Calculated properties

Q: What does GGA-PBEsol give for hydrogen at an interstitial site neighboring niobium substituting for tungsten in tungstenite (WS2) [P63/mmc] (2H polytype, at the measured lattice, charge 0, C2v symmetry, local vibrational mode: the 3rd highest of 5)?
A: The harm. freq. is 646 1/cm.

Task: estimate the HISS result for boron substituting for gallium neighboring arsenic substituting for nitrogen in GaN (net spin 0 μB at charge +2 and 1 μB at charge +1) (remark: such values missed their lab check).
Answer: relaxation energy in charge state +2, from the equilibrium geometry of charge state +1 0.99 eV and relaxation energy in charge state +1, from the equilibrium geometry of charge state +2 2.23 eV

Q: What does HSE06 on r2SCAN geometries give for an O atom (of a hydroxyl; neighbours Zn at 1.97 Å (which has 4 O), Zn at 2.00 Å (4 O), Zn at 2.05 Å (4 O); H at 1.017 Å; 1.02 Å from the defect) at two interstitial H from a split H2 (charge 0; as one H on metal and a hydroxyl; the metals nearest to either H are Zn at 1.6 Å, Zn at 2.3 Å, Zn at 2.4 Å, Zn at 2.4 Å and Zn at 2.6 Å) in amorphous In-Zn-O with In:Zn = 1:3 (remark: such values missed their lab check; a learned potential made the glass)?
A: The ¹⁷O C_Q is -3.14 MHz and the EFG asymmetry parameter η is 0.41.

Q: What does r²SCAN give for oxygen vacancy near the a-ZrO2/a-Al2O3 interface (5.2 Å into the amorphous Al2O3 from interface 1, total charge 0, reaction: the O vacancy + H2 → 2 H on its cations) (remark: one path at one site in one model; not checked against measurements)?
A: The relative energy of the initial state (zero: separated neutral site and H2 gas molecule) is 0.71 eV, the TS energy referenced to the separated reactants, neutral site and gas-phase H2 is 1.22 eV and the EFS relative to neutral site + H2(g) is -0.84 eV.

Q: What does LAK on r2SCAN geometries give for α-Ga2O3 (R-3c) with Mo/(Mo+Ga) = 6.25% (2.6×10²¹ cm⁻³) (periodic array of neutral dopants, at the undoped r2SCAN lattice, no spin-orbit coupling) (remark: not checked against measurements)?
A: The zone-folding-corrected conduction-band group velocity relative to the undoped band's, at the Fermi level that one electron per dopant would give is 0.83, the spectral weight of the unfolded conduction band at the level corresponding to one electron per dopant is 75 %, the projection of the conduction band onto Mo atoms at the Fermi energy for one electron per dopant atom is 14 % and the wavefunction weight of the undoped conduction band on the replaced atom, at the nominal Fermi level for one electron per impurity atom is 3.3 %.

Q: What does r2SCAN molecular dynamics give for the recoil ejection of AlF from the surface of rearranged amorphous Al2O3 with OH, then modified by adding 3.6 HF per nm² (kick along the outward normal to the group AlF as a whole with ligands that it shared with its neighbours, which has 5 Al-O and 1 F-Al bonds to the surface and whose Al lies 3.63 Å below the highest atom, 1.11 nm² cell at 0 K, one trajectory after a recoil of 24.94 eV, the departing fragment being the kicked atoms with any ligands that hung on them, less any that have broken away) (remark: a learned potential made the glass)?
A: The restoring force on the departing fragment at 5.34 fs is 7.83 eV/Å, the restoring force on the departing fragment at 11.06 fs is 7.81 eV/Å, the restoring force on the departing fragment at 17.29 fs is 6.11 eV/Å, the restoring force on the departing fragment at 24.1 fs is 5.88 eV/Å, the restoring force on the departing fragment at 31.44 fs is 6.17 eV/Å and the restoring force on the departing fragment at 40.92 fs is 6.33 eV/Å.

Q: What does r2SCAN+rVV10 on rev-vdW-DF2 geometries give for an ordered monolayer of the thiol C6HF5S (R-SH → RS* + ½ H2, R = pentafluorophenyl) on bare Ni(111) substrate (3.21 molecules per nm², 2 per cell) (remark: not checked against measurements)?
A: The reaction energy per molecule relative to the uncoated surface and gas-phase molecules (negative = favorable) is -2.24 eV and the bare-substrate work function is 5.01 eV.

Task: estimate the r²SCAN result for a hydroxyl's H at interstitial H (charge -1; with two electrons trapped on metals) in amorphous InGaZnO4 quenched at 270 K/ps (remark: such values missed their lab check, which had only other elements; a learned potential made the glass; some sites may ionize in a larger cell; some sites aren't minima in HSE06; most sites include a lasting rearrangement of the glass; most sites are probably less stable than at charge +1).
Answer: absolute ²H quadrupole coupling constant C_Q, averaged over 34 sites 0.245 MHz, min abs(C_Q) for ²H over 34 sites 0.106 MHz, upper end of the range of ²H C_Q magnitudes at 34 sites 0.318 MHz and SD (1σ) of abs(C_Q) for ²H over 34 sites 0.052 MHz

Task: estimate the rev-vdW-DF2//r2SCAN+rVV10 result for the reaction O-SnCl3* + H2O → O-SnCl2(OH)* + HCl (co-reactant's ligand exchange; following O-H* + SnCl4 → O-SnCl3* + HCl; the grafted Sn is bonded to one O and one OH of the surface) on hydroxylated bixbyite In2O3(111) with 3.4 bridging OH/nm² (1.78 nm² cell) (remark: not checked against measurements).
Answer: adsorption energy before reaction, E(adsorbed) − E(separated) -0.94 eV, net reaction energy including product desorption, from separated reactants to separated products 0.52 eV, energy change from separated reactants to products still adsorbed on the surface 0.09 eV and energy of desorption of the gaseous product 0.43 eV

Task: estimate the HISS result for a regular Ge-Ge bond with added H near the interface of GeO2 on Ge(001) (model 2) (0.0 Å into the Ge from interface 1) (remark: one site in one model; the passivant doesn't stay bonded at the defect; not checked against measurements).
Answer: H detachment energy to a free atom (electron chemical potential at the Ge valence band top, positive if bound) 2.74 eV, binding energy Eb with respect to a free H atom (EF at Ge mid-gap, Eb > 0 if bound) 2.28 eV and binding energy relative to an isolated H atom with the Fermi level at the Ge conduction band minimum (positive = bound) 1.82 eV

Task: estimate the harmonic transition-state theory on rev-vdW-DF2 result for H elimination from the cod ligand, Cu(hfac)(cod)* → Cu(cyclo[CCH2CH2CHCHCH2CH2CH])(hfac)* + H*, on Al-terminated θ-CuAl2(001) at a CH3CH(CH2)CH3 precoverage of 1.6 nm⁻² (1.83 nm² cell, cod: 1,5-cyclooctadiene, hfac: hexafluoroacetylacetonate) (remark: this method missed its lab check on clean surfaces' barriers; the surface itself rearranges; an adsorbed state may be short-lived; it may split as it lands; the layer has a lower arrangement that the search missed; the barrier may be too high, as the path starts above the reactants' lowest state; the barrier may be too low, as DFT didn't follow the whole path; may be too fast, as any rise to the separated fragments isn't counted).
Answer: log10 of the forward rate constant in s⁻¹ at 200 °C 3.1, log10 of the forward rate constant in s⁻¹ at 300 °C 4.7 and log10 of the forward rate constant in s⁻¹ at 400 °C 5.9

Q: What does transition-state theory on r2SCAN+rVV10 with PBEsol's prefactor give for a single vanadium atom on the (100) face of palladium (remark: this method missed its lab check on barriers; the adatom is metastable, as it's lower once it enters or rearranges the surface; the slab's magnetism may be an artefact; the prefactor is assumed, and may be tenfold off)?
A: The single-path rate of place exchange between adatom and surface atom at 25 °C is 3.1e+11 s⁻¹.

Q: What does DD-r2SCAN give for phosphorus substituting for silicon neighboring nitrogen substituting for oxygen in zircon-type HfSiO4 (in its lowest form at each charge) (remark: not checked against measurements)?
A: The P_min (q = 0), lowest principal value of the elastic dipole tensor Pij (P > 0 for expansion) is -4.3 eV, the middle principal value of the elastic dipole tensor Pij at q = 0 (positive = expands the crystal) is 0.1 eV and the highest principal component of the elastic dipole tensor, P_max (charge state 0, positive for expansion of the host) is 0.3 eV.

Task: estimate the r2SCAN with semicore states result for an O atom (bonded to 2 In, 1 Ga and 1 Zn at 1.82 to 2.52 Å) in amorphous In-Ga-Zn oxide (In:Ga:Zn = 3:2:1) (defect-free, quenched sample 7) (remark: such values missed their lab check; a learned potential made the glass).
Answer: ¹⁷O C_Q -3.02 MHz

Task: estimate the HSE result for a Zr atom (bonded to 6 O at 2.02 to 2.52 Å and 1 F at 2.12 Å; bonded to the added F; 1.4 Å into the orthorhombic Hf0.5Zr0.5O2 from the interface) at an O vacancy with added F (charge +1; 0.4 Å into the orthorhombic Hf0.5Zr0.5O2 from the interface) in a stack of orthorhombic Hf0.5Zr0.5O2(100) slab supported on non-crystalline SiO2 (remark: one small model of the interface; the alloy is an ordered stand-in).
Answer: ground-state Zr partial charge from intrinsic atomic orbitals 1.69 e

Task: estimate the DD-RSH-CAM result for molybdenum at an interstitial site in 2H-WSe2 [P63/mmc] (remark: a lower state may be missing; a charge may not be stable; this method missed its lab check).
Answer: maximum stable charge state 3 e and lowest stable charge state q -1 e

Task: estimate the r²SCAN result for gallium substituting for titanium in TiN [Fm-3m] (rich limits set by the pure elements or spontaneous vacancies, ignoring other compounds) (remark: not checked against measurements).
Answer: Ga impurity formation energy in the Ti-rich limit, referenced to bulk Ga 3.47 eV and Ga impurity formation energy in the N-rich limit, referenced to bulk Ga 1.26 eV

Q: What does r²SCAN give for an In atom (bonded to 5 O and 1 H; to 5 O without the defect; 1.97 Å from the defect) at interstitial H (charge -1; as H on metal; nearest metals Zn at 1.8 Å, In at 2.0 Å, Zn at 2.6 Å, Ga at 2.8 Å and Ga at 2.9 Å) in amorphous multicomponent oxide with In, Ga and Zn cations in a mole ratio of 1:3:2 (remark: not checked against measurements; a learned potential made the glass; usually not the lowest form at this charge; without the cell's charged background, about 0.2 eV higher per unit of positive charge; with the core hole its sign may differ)?
A: The In 1s binding energy shift in the initial-state approximation, relative to the In mean in the pristine film is -0.07 eV and the In 1s binding energy shift in the initial-state approximation, relative to the same atom without the defect is -0.23 eV.

Q: What does r²SCAN give for a Ga atom (bonded to 5 O; 3.73 Å from the defect) at interstitial H (charge -1; as H on metal; nearest metals Ga at 1.6 Å, Zn at 2.7 Å, Ga at 3.1 Å, Ga at 3.2 Å and Zn at 3.3 Å) in amorphous multicomponent oxide with In, Ga and Zn cations in a mole ratio of 1:4:1 (remark: such values missed their lab check; a learned potential made the glass; usually not the lowest form at this charge)?
A: The C_Q(⁷¹Ga) is 16.2 MHz and the EFG asymmetry parameter η is 0.25.

Q: What does HSE give for an As vacancy near the interface of pseudomorphic Al0.25Ga0.75As on GaAs(001) (9.2 Å into the GaAs from interface 1, at a site bonded to 4 Ga) (remark: one site in one model; a metastable level; the defect moves or rebonds away from this site; not converged with the cell's size; this method missed its lab check)?
A: The -1/-2 CTL relative to the GaAs VBM is 1.18 eV, the EC − Et (-1/-2, GaAs) is 0.07 eV, the -1/-2 CTL relative to the Al0.25Ga0.75As VBM is 1.32 eV, the EC − Et (-1/-2, Al0.25Ga0.75As) is 0.25 eV, the -2/-3 CTL relative to the GaAs VBM is 0.72 eV and the EC − Et (-2/-3, GaAs) is 0.53 eV.

Task: estimate the r²SCAN result for Mg on Zn's site at the S core of the 30° Shockley partial in ZnS [F-43m] (Burgers vector 1/6⟨112⟩, line along ⟨110⟩, glide plane (111), core structure: glide set, unreconstructed, one defect per 15.2 Å of line).
Answer: Mg nearest-neighbour distance at the dislocation core (q = 0) 2.36 Å, Löwdin charge on Mg at the dislocation core in charge state 0 1.46 e, distance r from the core center, most stable site, charge state 0 1.4 Å and percentage excess in Voronoi volume, in the pristine core, at its preferred site in charge state 0 0.0 %

Task: estimate the DD-r2SCAN result for vacancy-mediated chlorine diffusion on the oxygen sublattice in zircon (ZrSiO4) (path: the lowest for long-range travel, charge +1) (remark: not checked against measurements).
Answer: lowest principal component of the activation elastic dipole tensor, transition state minus the orientation average of the ground state (positive if the crystal expands) -13.3 eV, ΔP2 (ΔP1 ≤ ΔP2 ≤ ΔP3), principal values of the saddle-point elastic dipole minus the orientation-averaged ground-state dipole, positive = expansive -4.0 eV and ΔP_max, largest principal elastic dipole of the transition state after subtracting the orientation-averaged ground-state dipole (positive for dilatation of the crystal) 14.1 eV

Q: What does r2SCAN+rVV10 give for the band of the antisymmetric Mo-Cl stretch of Cl bonded to Mo (the lower in wavenumber of 2 such; one mode per cell) at the reacting site before the step O-MoCl4* + AlEt3 → O-MoEtCl3* + AlEt2Cl (earlier: MoCl5 binds at O-H and loses Cl as HCl) on (101)-oriented alpha-cristobalite SiO2 with 4.9 Q3 Si-OH surface sites per nm² (1.6 nm² cell) (remark: not checked against measurements; less sure, as it couples to atoms that were held)?
A: The infrared band strength per cell for out-of-plane polarisation is 6.4 km/mol.

Q: What does transition-state theory with Eckart tunneling on ωB97M-V//ωB97X-D3(BJ) give for the gas-phase ligand exchange Ti(N(CH3)2)2Cl2 + Al(CH3)3 → Ti(N(CH3)2)2(CH3)Cl + Al(CH3)2Cl (remark: not checked against measurements; overstated, as the saddle lies below the reactants)?
A: The log10 of the per-collision reaction probability at 100 °C in the high-pressure limit is -4.6, the log10 of the per-collision reaction probability at 200 °C in the high-pressure limit is -5.0, the log10 of the per-collision reaction probability at 300 °C in the high-pressure limit is -5.3 and the log10 of the per-collision reaction probability at 400 °C in the high-pressure limit is -5.4.

Task: estimate the r2SCAN + defect scattering theory result for S on Al's site near Al on Ru's site in RuAl [Pm-3m] (remark: not checked against measurements).
Answer: Δρ0/c in the dilute limit 10.8 μΩ cm per at.%

Q: What does RPBE//rev-vdW-DF2 give for the reaction Rh(EtCp)(chd)* → Rh(cyclo[C(CHCH3)CHCHCHCH])(chd)* + H* on Rh(111) precovered with 5.7 NH per nm² (1.57 nm² cell, chd: 1,3-cyclohexadiene) (remark: the barrier may be too high, as the path starts above the reactants' lowest state; it binds differently on the clean surface)?
A: The ΔΔE_TS (covered − clean, each vs. gas phase) is 1.52 eV.

Q: What does rev-vdW-DF2 give for Mg_Si in C54-TiSi2(131) (Si/Ti termination, site depth 0.5 Å) (axes a < b < c)?
A: The height of the magnesium atom over the uppermost atoms of the pristine surface is -0.11 Å, the displacement Δr of Mg from its nominal lattice site is 0.48 Å, the r(Mg–nearest Si) is 2.59 Å, the r(Mg–nearest Ti) is 2.81 Å, the atoms-in-molecules (AIM) charge of magnesium is 1.40 e and the maximum host-atom displacement is 0.32 Å.

Task: estimate the PBEsol on r2SCAN geometries result for dissolved Mo in Hf [P63/mmc] (remark: the same calculation in r2SCAN missed its lab check on differences between solutes).
Answer: equilibrium activation energy for diffusion by the vacancy mechanism, relative to its most stable site 2.86 eV

Task: estimate the r2SCAN ΔSCF on r2SCAN+rVV10 geometries result for a Cl atom (bonded to B, and to Hf of the surface) of intact adsorbed BCl3 on (001)-oriented monoclinic HfO2 after surface hydroxylation (7.6 × 10¹⁴ OH/cm² in bridging sites) (coverage 0.95 per nm²) (remark: not checked against measurements).
Answer: Cl 2p3/2 core-electron binding energy shift (ΔCEBE) relative to Cl bound to B in an isolated BCl3 molecule -2.50 eV, Cl 2p3/2 BE shift, initial-state part (reference: Cl bonded to B in gas-phase BCl3) -0.89 eV and electronic relaxation part of the chlorine 2p3/2 XPS shift, referenced to Cl attached to B in BCl3 vapour -1.61 eV

Task: estimate the r²SCAN result for an O atom (bonded to 2 In and 1 Ga; 3.35 Å from the defect) at an O vacancy holding one H (charge -1; as H on metal; the missing O was bonded to 1 In and 2 Ga; nearest metals Ga at 1.3 Å, Ga at 1.8 Å, In at 2.4 Å, Ga at 3.1 Å and Ga at 3.6 Å) in amorphous In-Ga-O with In:Ga = 1:5 (remark: not checked against measurements; a learned potential made the glass; the structure isn't a minimum in HSE06; it may ionize in a larger cell; metals trap two of the electrons, and in HSE06 such forms are almost never as stable as charge +1; without the cell's charged background, about 0.2 eV higher per unit of positive charge; with the core hole its sign may differ).
Answer: O 1s binding energy shift in the initial-state approximation, relative to the O mean in the pristine film -0.69 eV and O 1s binding energy shift in the initial-state approximation, relative to the same atom without the defect -0.39 eV

Q: What does rev-vdW-DF2//r2SCAN+rVV10 give for the reaction Al(CF3COO)3* → Al(CF3COO)3(g) at the added Al atom (originally bonded to 5 F) on α-AlF3(01-12) with one added AlF3 unit (1.92 nm² cell) (remark: not checked against measurements; a state may be metastable)?
A: The etch product desorption energy is 3.69 eV.

Task: estimate the DD-r2SCAN result for Se on Si's site next to interstitial Ni in diamond cubic Si [Fd-3m] (in its lowest form at each charge).
Answer: P_min (q = 0), lowest principal value of the elastic dipole tensor Pij (P > 0 for expansion) 2.1 eV, middle principal value of the elastic dipole tensor Pij at q = 0 (positive = expands the crystal) 2.8 eV and highest principal component of the elastic dipole tensor, P_max (charge state 0, positive for expansion of the host) 8.2 eV